Simulation summary

When Li2HgCl4 (I-42m) is calculated with HSEsol, the formation enthalpy is -1.42 eV/atom.
When EuNbB4 (P6/mmm) is calculated with r2SCAN meta-GGA, the formation enthalpy is -0.60 eV/atom.
When Fr4TlBr5 (R-3m) is calculated with r²SCAN+rVV10, the formation enthalpy is -1.73 eV/atom.
We ran r²SCAN+rVV10 on W3OsC3 (P3m1) and found that its formation enthalpy is -0.09 eV/atom.
We ran r2SCAN meta-GGA on AlP (Aem2) and found that its formation enthalpy is -0.65 eV/atom. In experiments on AlP (zincblende, F-43m), the formation enthalpy is -164.4 kJ/mol (298.15 K).
We ran r²SCAN+rVV10 on antifluorite K2PdCl6 and found that its formation enthalpy is -1.47 eV/atom. Experimentally, K2PdCl6 (Fm-3m) has a formation enthalpy of -1187 kJ/mol (single crystal, 298 K).
We ran DFT (PBE) on GaSi2Se (P-3m1) and found that its formation enthalpy is -0.29 eV/atom.
When BiCoO3 (R-3) is calculated with r²SCAN+rVV10, the formation enthalpy is -1.28 eV/atom.
When K2MnSnP (P-42m) is calculated with r2SCAN meta-GGA, the formation enthalpy is -0.46 eV/atom.
When Ag2FeO4 (Pnma) is calculated with r2SCAN meta-GGA, the formation enthalpy is -0.62 eV/atom.
When Ca2RuH6 (Fm-3m) is calculated with DFT (PBE), the formation enthalpy is -0.61 eV/atom.
We ran r2SCAN meta-GGA on half-Heusler LiMnAs and found that its formation enthalpy is -0.66 eV/atom.
We ran r2SCAN meta-GGA on YIrH6 (R-3m) and found that its formation enthalpy is -0.53 eV/atom.
We ran r²SCAN+rVV10 on CsTaSe3 (Pnma) and found that its formation enthalpy is -1.12 eV/atom.
We ran HSE06 hybrid DFT on Cs2GeI6 (Fm-3m) and found that its formation enthalpy is -0.88 eV/atom.
When NdCu2Ge2 (I4/mmm) is calculated with r2SCAN meta-GGA, the formation enthalpy is -0.59 eV/atom.
We ran r²SCAN+D4 on Hg9O6Br2 (P1) and found that its formation enthalpy is -0.37 eV/atom.
We ran DFT (PBE) on Re2O5F (P4/mmm) and found that its formation enthalpy is -1.75 eV/atom.
When Na(ClO4)He4 (F-43m) is calculated with PBE0, the formation enthalpy is -0.31 eV/atom.
When KCuF3 (P4/mbm) is calculated with r2SCAN meta-GGA, the formation enthalpy is -2.39 eV/atom.
When LiBeP (F-43m) is calculated with r2SCAN meta-GGA, the formation enthalpy is -0.58 eV/atom.
When Tl2Hg6Te7 (P-42_1m) is calculated with r2SCAN meta-GGA, the formation enthalpy is -0.20 eV/atom.
We ran r2SCAN meta-GGA on Li2MgGe5 (I-42d) and found that its formation enthalpy is -0.15 eV/atom.
When rhombohedral perovskite BiAlO3 is calculated with rev-vdW-DF2, the formation enthalpy is -2.26 eV/atom.
We ran HSE06 hybrid DFT on BaZnF4 (Cmc2_1) and found that its formation enthalpy is -3.28 eV/atom.
We ran DFT (PBEsol) on Dy2Ga7Ge5 (P1) and found that its formation enthalpy is -0.24 eV/atom.
When Cl2O (I4_1/amd) is calculated with r²SCAN+D4, the formation enthalpy is 0.16 eV/atom.
When PdBr4 (P2/c) is calculated with rev-vdW-DF2, the formation enthalpy is -0.21 eV/atom.
We ran DFT (PBE) on WNi2Ir (I-4m2) and found that its formation enthalpy is -0.21 eV/atom.
When CsBrO4 (I4_1/amd) is calculated with r2SCAN meta-GGA, the formation enthalpy is -0.44 eV/atom.
We ran r²SCAN+U on Al2Mo3O12 (R-3c) and found that its formation enthalpy is -2.36 eV/atom.
We ran HSE06 hybrid DFT on Li7N2Cl (P-3m1) and found that its formation enthalpy is -0.60 eV/atom.